Simulation summary

* V2Pd8Au [C2/m], 197Au Mössbauer spectrum: DFT (r2SCAN) Mössbauer quadrupole splitting of gold -0.52 mm/s, principal component of the electric field gradient at the gold site -4.66 ×10²¹ V/m², asymmetry parameter η of the Au EFG tensor 0.52
* Cs2IrI2Cl4 [I4/mmm], 193Ir Mössbauer spectrum: r2SCAN+rVV10 Mössbauer quadrupole splitting of iridium 2.78 mm/s, principal component of the electric field gradient at the iridium site 18.0 ×10²¹ V/m², asymmetry parameter η of the Ir EFG tensor 0.00
* Ni₂Pd₆Ag [P6̄m2]: DFT (r2SCAN) DOS at the Fermi level 0.65 per eV per atom
* HfCrAs [P-62m]: r2SCAN+SOC Hf orbital magnetic moment (spin quantization axis along c) -0.028 μB, Cr orbital magnetic moment (spin quantization axis along c) -0.008 μB, m_L(Hf) with spins along the a direction -0.026 μB, m_L(Cr) with spins along the a direction -0.004 μB
* HgIrF₆ [R3̄]: DFT (r2SCAN) Ir-projected spin moment magnitude from a calculation with spin-orbit coupling 0.04 μB
* CoIrCuGe [F4̄3m]: r2SCAN+SOC Co orbital moment for magnetization along [1 1̄ 1] 0.029 μB, Ir orbital moment for magnetization along [1 1̄ 1] -0.027 μB, Co orbital moment for magnetization along [110] 0.023 μB, Ir orbital moment for magnetization along [110] 0.018 μB
* Ba6Sn2P [P21/c]: DFT (r2SCAN) electron effective mass in a direction tilted 6 degrees from the perpendicular to the ab plane 0.87 m₀, conduction-band effective mass along b 1.2 m₀, m_e* (6° from [100]) 4.7 m₀
* HfCuAu [P4/mmm], Au-197 Mossbauer data: DFT (r2SCAN) Mössbauer quadrupole splitting of gold 0.28 mm/s, principal component of the electric field gradient at the gold site 2.61 ×10²¹ V/m², asymmetry parameter η of the Au EFG tensor 0.00
* Bi₄In₂S₉ [P3̄c1], native S interstitial: hybrid DFT (HSE06) (remark: further charges may be stable) transition level (0/-2) above E_v 0.83 eV, transition level (0/-2) below E_c 0.43 eV
* Nb₄AuC₃ [P6₃/mmc]: DFT (r2SCAN) shear modulus 103 GPa, Young's modulus 270 GPa, elastic anisotropy index Aᵁ 0.39
* Ba₄AgIn [P4/mmm]: DFT (r2SCAN) asymmetry parameter η of the Ag EFG tensor 0.00, asymmetry parameter η of the In EFG tensor 0.00
* BaTa₂O₆ (barium metatantalate) [P3̄1m], La replacing Ba, in the growth that favours it most: r2SCAN with HSE06 band edges energy of formation for net charge +1 with the electron chemical potential at the VBM -3.42 eV, energy of formation for net charge 0 with the electron chemical potential at the VBM 1.17 eV, energy of formation for net charge -1 with the electron chemical potential at the VBM 6.22 eV